DFT results

[DFT (r2SCAN)] Ti2WNi (No. 65): mean distance to the nearest neighbour = 2.664 Å, mean distance from Ni to its 8 nearest neighbours = 2.658 Å
[hybrid DFT (HSE06)] NbNi2Sn (Fm-3m), In substituting for Sn, 1 in 8 (remark: doubtful: it includes the strain energy of another functional's geometry): substitution energy = 0.0 eV
[DFT (LDA)] ZnSi2O5 (No. 63) (remark: doubtful): hole mass (harmonic mean over directions) = 3.239 m_e
[hybrid DFT (HSE06)] Mg4Ag3 (No. 148), Ag_{Mg}× (next to 6 Ag and 2 Mg), supercell of 28 atoms (remark: doubtful): density of states within about 0.4 eV of the Fermi level = 0.275 states/eV per atom